Compound & Space group & Functional & Remark & Result & measured \\
\hline
K$_2$Se(111) [Fm$\bar{3}$m]/TeO$_3$(01$\bar{1}$2) [R$\bar{3}$c] interface & - & r2SCAN+rVV10 with HSE06 band edges & - & barrier height for holes going from K$_2$Se to TeO$_3$ 2.13 eV; barrier height for electrons going from TeO$_3$ to K$_2$Se 1.95 eV & - \\
GaBO$_3$(10$\bar{1}$1) [R$\bar{3}$c] on top of SnO$_2$(100) [P4$_2$/mnm] & - & r2SCAN+rVV10 & - & W$_{sep}$ 0.994 J/m^2; d$_{min}$ (film–substrate) 1.82 Å; interface dipole potential -0.551 eV & - \\
CuGaTe$_2$(103) [I$\bar{4}$2d]/Sb$_2$S$_3$(100) [Pnma] interface & - & r2SCAN+rVV10 with HSE06 band edges & - & barrier height for holes going from CuGaTe$_2$ to Sb$_2$S$_3$ 0.956 eV; barrier height for electrons going from Sb$_2$S$_3$ to CuGaTe$_2$ 0.370 eV & - \\
O4 Ti3 & I4/mmm, #139 & r2SCAN & - & atomic volume 9.9 Å³ per atom & - \\
P63/mmc AuSn(10-11) on Im-3m Ta(100) & - & r2SCAN+rVV10 & - & W$_{sep}$ 3.56 J/m^2; d$_{min}$ (film–substrate) 2.74 Å; work function difference (AuSn minus Ta) 0.717 eV & - \\
P4/nmm SmSF(001) on Pm-3m KMgF3(100) & - & r2SCAN+rVV10 & - & W$_{sep}$ 0.627 J/m^2; d$_{min}$ (film–substrate) 2.64 Å; interface dipole potential -0.233 eV & - \\
ZnSe$_{0.6875}$Te$_{0.3125}$–In$_{0.75}$Ga$_{0.25}$P heterointerface, pseudomorphic on Hg$_{0.5}$Mg$_{0.5}$S(110) & - & HSE06 + spin-orbit coupling & - & barrier height for holes going from ZnSe$_{0.6875}$Te$_{0.3125}$ to In$_{0.75}$Ga$_{0.25}$P -0.0267 eV; theoretical band gap of ZnSe$_{0.6875}$Te$_{0.3125}$ 1.87 eV; theoretical band gap of In$_{0.75}$Ga$_{0.25}$P 1.55 eV & - \\
Fm-3m ScAs(100) on Fm-3m Cu(110), fit 4 & - & r2SCAN+rVV10 & - & W$_{sep}$ 1.86 J/m^2; d$_{min}$ (film–substrate) 2.31 Å; work function difference (ScAs minus Cu) -0.205 eV & - \\
NbB$_2$/BeTe(110) Schottky junction & - & r2SCAN & - & interfacial energy 1.49 J/m^2 & - \\
CoGa on amorphous ZrO2 & - & r2SCAN & a learned potential made the glass & vacuum WF of the gate electrode with the dielectric removed 4.30 eV; work of separation W$_{sep}$ without relaxation 1.00 J/m^2 & - \\
Al$_{0.5}$Ga$_{0.5}$P$_{0.5625}$Sb$_{0.4375}$–Ge heterointerface, pseudomorphic on Cd$_{0.625}$Mg$_{0.375}$S(110) & - & HSE06 + spin-orbit coupling & - & barrier height for holes going from Al$_{0.5}$Ga$_{0.5}$P$_{0.5625}$Sb$_{0.4375}$ to Ge -0.712 eV; theoretical band gap of Al$_{0.5}$Ga$_{0.5}$P$_{0.5625}$Sb$_{0.4375}$ 1.47 eV; theoretical band gap of Ge 0.239 eV & - \\
CaF$_2$(111)/Ru(0001) interface & - & r2SCAN+rVV10 with HSE06 band edges & - & n-type Schottky barrier 3.52 eV & - \\
PbTiO$_3$(100) [P4mm]/GaSb(110) [F$\bar{4}$3m] interface & - & r2SCAN+rVV10 with HSE06 band edges & - & barrier height for holes going from PbTiO$_3$ to GaSb -1.96 eV; barrier height for electrons going from GaSb to PbTiO$_3$ 0.285 eV & - \\
MgAl$_2$O$_4$(110) [Fd$\bar{3}$m]/AlGaAs$_2$(112) [P$\bar{4}$m2] [zincblende (110)] interface & - & r2SCAN+rVV10 with HSE06 band edges & - & barrier height for holes going from MgAl$_2$O$_4$ to AlGaAs$_2$ -3.91 eV; barrier height for electrons going from AlGaAs$_2$ to MgAl$_2$O$_4$ 1.61 eV & - \\
Ga1 La2 Ni1 Si2 & Imm2, #44 & r2SCAN & - & magnetic moment per atom 0.00 Bohr magnetons per atom & - \\
HfN(100) [Fm$\bar{3}$m] on top of Ca$_2$Ta$_2$O$_7$(100) [Fd$\bar{3}$m] & - & r2SCAN+rVV10 & - & d$_{min}$ (film–substrate) 1.99 Å; interface dipole potential -1.13 eV & - \\
V$_3$Ge(110) [Pm$\bar{3}$n] on top of Zn(0001) [P6$_3$/mmc], lattice match 2 & - & r2SCAN+rVV10 & - & W$_{sep}$ 3.44 J/m^2; d$_{min}$ (film–substrate) 2.56 Å; work function difference (V$_3$Ge minus Zn) -0.401 eV & - \\
MgGeP$_2$(001) [I$\bar{4}$2d]/LaSF(001) [P4/nmm] interface & - & r2SCAN+rVV10 with HSE06 band edges & - & barrier height for holes going from MgGeP$_2$ to LaSF 2.01 eV; barrier height for electrons going from LaSF to MgGeP$_2$ 1.74 eV & - \\
MoSe$_2$(0001) [P6$_3$/mmc]/Ge(100) [Fd$\bar{3}$m] interface & - & r2SCAN+rVV10 with HSE06 band edges & - & barrier height for holes going from MoSe$_2$ to Ge -0.946 eV; barrier height for electrons going from Ge to MoSe$_2$ -0.216 eV & - \\
Pm-3m SrHg(110) on P63/m LaBr3(10-11) & - & r2SCAN+rVV10 with HSE06 band edges & this method failed a lab check: a barrier's change between two metals on one substrate & n-type Schottky barrier 0.632 eV; p-type Schottky barrier 3.77 eV & - \\
Fm-3m Au(111) on R-3m B6P(0001), fit 3 & - & r2SCAN+rVV10 & - & d$_{min}$ (film–substrate) 2.10 Å; interface dipole potential 0.0590 eV & - \\
Pmn21 Ag3PS4(010) on P41212 TeO2(110) & - & r2SCAN+rVV10 with HSE06 band edges & - & barrier height for holes going from Ag$_3$PS$_4$ to TeO$_2$ 0.672 eV; barrier height for electrons going from TeO$_2$ to Ag$_3$PS$_4$ -1.16 eV & - \\
SiC(100) [F$\bar{4}$3m]/SrSe(100) [Fm$\bar{3}$m] interface & - & r2SCAN+rVV10 with HSE06 band edges & - & barrier height for holes going from SiC to SrSe 0.931 eV; barrier height for electrons going from SrSe to SiC 0.215 eV & - \\
Zr$_2$N$_2$S(0001) [P6$_3$/mmc] on top of YCuO$_2$(11$\bar{2}$0) [P6$_3$/mmc] & - & r2SCAN+rVV10 & - & W$_{sep}$ 1.48 J/m^2; d$_{min}$ (film–substrate) 2.13 Å; interface dipole potential 2.02 eV & - \\
Cu4 Li1 & I4/m, #87 & r2SCAN & - & heat of formation -0.01 eV atom⁻¹ & - \\
a-SiO$_2$ with a Zr$_3$Ir overlayer & - & r2SCAN with HSE06 band edges & a learned potential made the glass; doubtful & p-type Schottky barrier 5.69 eV & - \\
Cu$_3$NbSe$_4$(100) [P$\bar{4}$3m]/TiO$_2$(112) [I4$_1$/amd] interface & - & r2SCAN+rVV10 with HSE06 band edges & - & barrier height for holes going from Cu$_3$NbSe$_4$ to TiO$_2$ 2.67 eV; barrier height for electrons going from TiO$_2$ to Cu$_3$NbSe$_4$ 1.22 eV & - \\
Yb/GaAs(110) Schottky junction & - & r2SCAN with HSE06 band edges & this method failed a lab check: a barrier's change between two contacts on one III–V crystal; this method failed a lab check: a barrier's change between two nitrides or other such compounds on Si or Ge & n-type Schottky barrier 0.407 eV; p-type Schottky barrier 0.819 eV & Yb on GaAs: Schottky barrier for electrons = 0.67 eV (film, 1e+16 carriers per cm³, MOCVD-grown GaAs, metal deposited in UHV, I-V) \\
P-6m2 WN(10-12) on P63/mmc CuAlO2(10-10) & - & r2SCAN+rVV10 & this method failed a lab check: work of separation & W$_{sep}$ 2.45 J/m^2 & - \\
GaSiO3 & P-31m & r2SCAN & - & B$_0$ 159 GPa & - \\
Sr0.5Ca0.5Zr0.5Ti0.5O3/KTa0.75Nb0.25O3 on SrTiO3(001) & - & a dielectric-dependent hybrid + spin-orbit coupling & this method failed a lab check: barrier for electrons & barrier height for electrons going from Sr$_{0.5}$Ca$_{0.5}$Zr$_{0.5}$Ti$_{0.5}$O$_3$ to KTa$_{0.75}$Nb$_{0.25}$O$_3$ -1.08 eV & - \\
BaAl$_2$O$_4$(0001) [P6$_3$22]/AlN(10$\bar{1}$0) [P6$_3$mc] interface & - & r2SCAN+rVV10 with HSE06 band edges & - & barrier height for holes going from BaAl$_2$O$_4$ to AlN -1.08 eV; barrier height for electrons going from AlN to BaAl$_2$O$_4$ -1.09 eV & - \\